compound & symmetry & case & functional & remark & result \\
\hline
rhombohedral CuZrO$_{3}$ & R3, no. 146 & - & SevenNet-0 (machine-learned potential) & not the ground state & volume 12 Å³ per atom \\
trigonal ordered Zr$_{0.5}$Ti$_{0.5}$SSe & P3m1, no. 156 & biaxially strained by -3% in the (0001) plane & MACE-MPA-0+D3(BJ) (machine-learned potential) & - & energy relative to the unstrained cell 19.71 meV/atom; mean in-plane stress, positive in tension -5.108 GPa \\
tetragonal ordered Ba$_{0.5}$Sr$_{0.5}$TiO$_{3}$ & P4/mmm, no. 123 & - & r2SCAN & - & mean electron mass 0.59 electron masses \\
Cr2AlO4 & I41/amd & - & PBE & - & energy of formation -2.1 eV per atom \\